crystal, space group, case, theory, remark, result
interstitial H in amorphous InGaZnO4 of low density (4.75 g/cm³), -, mean over sites, DFT (r2SCAN), "a learned potential made the glass; not checked against measurements; some of its traps are shallow in r2SCAN, and may ionise in a larger cell", hydride-to-hydroxyl conversion energy at charge -1 with two electrons trapped beside the OH -0.49 eV
antimony-doped wurtzite GaN (8.33% of cation sites), -, "fully relaxed, single Ga44Sb4N48 SQS, single domain", r²SCAN+rVV10, not checked against measurements, C11 302 GPa; C12 115 GPa; C13 102 GPa; C33 355 GPa; C44 86 GPa
a-In–Ga–Zn–O with cation ratio In:Ga:Zn = 5:1:3, -, "O atom (bonded to 3 In and 1 Zn; 2.97 Å from the defect) at interstitial H (charge +1; as a hydroxyl; nearest metals Zn at 2.4 Å, In at 2.6 Å, Ga at 2.6 Å, In at 2.8 Å and In at 3.1 Å)", DFT (r2SCAN), "not checked against measurements; a learned potential made the glass; without the cell's charged background, about 0.2 eV higher per unit of positive charge; with the core hole its sign may differ", initial-state ΔBE(O 1s) vs. the O mean in the defect-free film 0.09 eV; defect-induced initial-state shift in the O 1s binding energy of the same atom 0.18 eV
bare Cu(111), -, "Cl atom (bonded to Hf) of intact adsorbed HfCl4, coverage 1.14 per nm²", PBEsol ΔSCF on r²SCAN+rVV10 geometries, not checked against measurements, ΔEB(Cl 2p3/2) relative to Hf-bonded Cl in HfCl4 gas with the surface's pre-adsorption work function added -2.75 eV
"SiO2 (amorphous, low density)", -, "one HCl molecule, passing through a ring of 9 Si and 9 O at one periodic cell's bottleneck, centred 2.44 Å from the nearest atom of the undisturbed structure, closest contact 1.67 Å between H of the gas and O of the glass", transition-state theory on r²SCAN+rVV10, "not checked against measurements; the glass is a bond-switching model; may hold only below about 10^5 Pa; the top is approximate, as no saddle converged; uncertain by an order of magnitude or more; a real film may be far more permeable", base-10 logarithm of the gas permeability of that cell in mol/(m·s·Pa) at 25 °C in the dilute limit -14.7
a-Si3N4 slab terminated by NH2 (4.3 nm⁻²) and NH (4.3 nm⁻²), -, "reaction [C2H2N3]* + HfCp(NMe2)3 → NMe2* + [C2H2N3]Hf(C5H5)(NMe2)2 (HfCp(NMe2)3 = (cyclopentadienyl)tris(dimethylamido)hafnium) at a full inhibitor layer of 1,2,4-triazole (bound by triazole + NH2* → C2H2N3* + NH3; 3.4 per nm²), supercell area 1.16 nm², p_gas = 10 Pa", transition-state theory on HSE06-D3(BJ)//r²SCAN+rVV10, "not checked against measurements; from a constrained structure, not a true saddle; its edge-sharing tetrahedra may be unusually reactive; one patch of a glass that a learned potential made; the separated products may be too high; the slab has a lower form; with estimated vibrations", "log10 of the net rate per site in s⁻¹ at 150 °C, ignoring competing reactions -8.0; log10 of the net rate per site in s⁻¹ at 250 °C, ignoring competing reactions -7.2; log10 of the net rate per site in s⁻¹ at 350 °C, ignoring competing reactions -6.7"
alpha-aluminum(III) oxide, "R-3c, No. 167", "complex of an aluminum monovacancy and carbon incorporated on the aluminum sublattice (VAl–CAl), charge +1, spin 3/2, about C1 symmetry, nucleus: C with 3 O at 1.28 to 1.29 Å, part of the defect, 6.51 Å from the atom with the most spin", hybrid DFT (HSE06), a state with opposed spins is lower; the ground state is unsure, smallest-magnitude principal value of the ¹³C hyperfine tensor -0.11 MHz; principal ¹³C hyperfine coupling constant of intermediate magnitude -0.44 MHz; ¹³C hyperfine tensor eigenvalue with the largest absolute value 0.58 MHz; core contribution to A_iso(¹³C) 0.00 MHz
elemental rhodium, "Fm-3m, No. 225", "substrate-free layer, 0.76 nm thick, parallel to the (100) plane, 4 atomic planes, ordered array of 6.9 Cl adatoms per nm² on the upper surface", PBEsol on rescaled r²SCAN geometries, not checked against measurements, "chlorine adsorption energy ΔE_ads per adatom (referenced to ½ Cl2, negative if favorable, without zero-point correction) -2.24 eV"